Calculated properties

rev-vdW-DF2 gives a 5-atom In cluster on monolayer 1T-HfS2 (lowest form found, unreacted with the surface) (remark: the same calculation in r2SCAN+rVV10 missed its lab check; a larger cell may hold a lower, longer shape) an average adatom–adatom binding energy per atom of the cluster, isolated-adatom reference (positive = attractive) of -0.23 eV, a reaction energy for cluster(N) → cluster(N−1) + isolated adatom, all adsorbed of -0.40 eV and a binding energy per atom relative to free atoms (positive = bound) of 2.11 eV.

RPBE predicts that Fe_4 cluster on the clean TaC(100) surface (most stable structure located, not reacted with the substrate) (remark: the same calculation in r2SCAN+rVV10 missed its lab check) has an average adatom–adatom binding energy per atom of the cluster, isolated-adatom reference (positive = attractive) of 0.78 eV, a reaction energy for cluster(N) → cluster(N−1) + isolated adatom, all adsorbed of 1.36 eV, a ΔE per atom relative to bulk metal of 0.88 eV, a binding energy per atom relative to free atoms (positive = bound) of 3.39 eV and a fragmentation energy, N → 2 + 2 atoms, both fragments adsorbed of 1.28 eV.

RPBE predicts that a supported 5-atom Al cluster on adsorbate-free C54-TiSi2(001) (most stable structure located, not reacted with the substrate) (remark: the same calculation in r2SCAN+rVV10 missed its lab check; rests on an intact structure that is metastable against reacting with the surface; the thin slab distorts; the surface is metastable, as it has a lower form) has an average adatom–adatom binding energy per atom of the cluster, isolated-adatom reference (positive = attractive) of 0.41 eV and a reaction energy for cluster(N) → cluster(N−1) + isolated adatom, all adsorbed of 0.47 eV.

r²SCAN+rVV10 predicts that an In cluster of 5 atoms on the Si(111) surface, each top Si site bearing a single CH3 (most stable structure located, not reacted with the substrate) (remark: this method missed its lab check) has an average adatom–adatom binding energy per atom of the cluster, isolated-adatom reference (positive = attractive) of 1.26 eV, a reaction energy for cluster(N) → cluster(N−1) + isolated adatom, all adsorbed of 1.68 eV, a binding energy per atom relative to free atoms (positive = bound) of 1.53 eV and a fragmentation energy, N → 3 + 2 atoms, both fragments adsorbed of 2.25 eV.